Calculated properties

## clean Si(001)-2x1 with its in-plane lattice constant changed by +1.5%, reaction SiH2Cl2(g) → SiH2Cl* + Cl* (dissociative adsorption; the two halves go to the two atoms of one dimer) at whichever two nearby dimer atoms give the lowest path (bare Si and bare Si), 2.44 nm² surface cell
HSE06-D3(BJ)//r²SCAN+rVV10 results
remark: r2SCAN+rVV10 missed its lab check on barriers; a barrierless path may exist
forward reaction barrier from the adsorbed state: 0.10 eV
transition-state energy relative to the separated reactants: -0.45 eV
energy barrier of the reverse step: 2.11 eV
overall barrier height, largest energy difference between any state and a later, higher one: 0.10 eV